Computed values

| Crystal | Space group | System | Theory | Remark | Result |
|---|---|---|---|---|---|
| PdNi3 | R-3m | (10-10) slab, 5.2 Å film | SOGGA | - | total magnetic moment per atom 0.64 Bohr magnetons per atom |
| LaSO | Cmce | (110) slab, 10.7 Å film | DFT-r2SCAN | - | surface energy 0.97 J m-2 |
| KReO4 | I41/a | neutral K vacancy, 24-atom cell | DFT-r2SCAN | - | average nearest-neighbor outward relaxation at the defect site 0.065 angstrom; largest displacement magnitude among host-lattice atoms 0.235 angstrom |
| WSn3S5Se3 | Cm | P substituting for S (site 1 of 3), 1 in 10 | DFT-PBEsol | - | electronic DOS in a window of about ±0.4 eV centered on the Fermi energy 0.365 states/eV per atom |
| HfV3Ga2N2 | P3m1 | P_N defect (next to 3 Hf and 3 V), 1 in 8 | DFT-PBEsol | doubtful | energy of substitution 2.82 eV |
| NbVO5 | P21/m | - | PBEsol+U | - | harmonic average of the effective mass of holes over crystal directions 2.255 m0 |
| ZrTa3Al2C2 | P3m1 | (11-20) slab, 6.2 Å film | MACE-MPA-0 (machine-learned potential) | - | surface energy 2.38 J m-2 |
| LaY2InO | P4/mmm | neutral La_In defect, 30-atom cell, from the pure elements | SevenNet-0 (machine-learned potential) | - | ΔE_f 1.85 eV |
| Ba2In2O5 | Pmm2 | neutral H_i defect, 36-atom cell | DFT-r2SCAN | - | largest displacement magnitude among host-lattice atoms 1.347 angstrom |
| Ti2V2C3 | C2/m | - | MACE-MPA-0 (machine-learned potential) | - | enthalpy of formation -0.77 eV atom⁻¹ |
| Mg2Si | P4/nmm | (100) slab, 4.1 Å film | DFT-PBEsol | - | surface energy 0.74 J m-2 |
| RbNa2AsO4 | I222 | - | DFT-r2SCAN | - | average electron effective mass 0.44 m0 |
| LuCl2Br | C2/m | - | HSE06+BSE | doubtful | E_b^exc of the direct-exciton ground state 1.333 eV; lowest bright exciton energy 4.684 eV; refractive index at 589 nm including excitonic effects 1.974 |
| Ge2STe | R3m | - | MACE-MPA-0 (machine-learned potential) | - | enthalpy of formation -0.13 eV atom⁻¹ |
| HfPt3Se8 | - | Nb_Pt defect (site 2 of 2) in a sheet, 1 in 9 | GFN1-xTB (tight binding) | - | calculated energy of the lowest unoccupied state relative to the highest occupied state 0.000 eV |
| NaMgIrH6 | F-43m | neutral Na-on-Mg antisite, 36-atom cell | DFT-PBEsol | - | net μ_spin per cell 1 μ_B; highest spin moment of any atom 0.117 μ_B |
| Bi2MoO6 | P42/mnm | Sn substituting for Bi, 12.5% Sn | DFT-r2SCAN | - | cell parameter a 4.982 angstrom; unit cell dimension c 10.31 angstrom; average distance from the dopant site to its 6 nearest neighbors 2.112 angstrom; relative change in mean atomic volume -1.745 % |
| Pt6Ga8Si | R-3 | (10-11) slab, 11.7 Å film | DFT-PBEsol | - | electronic DOS in a window of about ±0.2 eV centered on the Fermi energy 0.304 states/eV per atom |
| MnAlSi | I4mm | - | DFT-r2SCAN | doubtful | harmonic average of the effective mass of holes over crystal directions 1.096 m0 |
| Cs2Te3 | Immm | Sb substituting for Te (4-fold site), 1 in 21 | DFT-HSE06 | doubtful: the cells may differ in a second way, such as a distortion that only some of them made, so their differences needn't come from the stated change | energy of substitution 0.36 eV |
| Ti2Nb2CN3 | C2/m | O_N defect (next to 3 Nb and 3 Ti), 8.33% O | DFT-r2SCAN | - | electronic DOS in a window of about ±0.4 eV centered on the Fermi energy 0.327 states/eV per atom |
| Rb2LiVO4 | Cmc21 | neutral Rb interstitial, 32-atom cell | DD-RSH-CAM | - | net μ_spin per cell 1 μ_B; highest spin moment of any atom 0.957 μ_B |
| Sr2Ag2In | C2/c | (100) slab, 10.2 Å film | DFT-HSE06 | doubtful: it includes the strain energy of another functional's geometry | surface energy 0.54 J m-2 |
| Mg3Zn5S8 | P3m1 | P_S defect (site 5 of 8), 1 in 24 | DFT-r2SCAN | - | cell parameter a 3.874 angstrom; unit cell dimension c 25.60 angstrom; average distance from the dopant site to its 4 nearest neighbors 2.499 angstrom; relative change in mean atomic volume 0.475 % |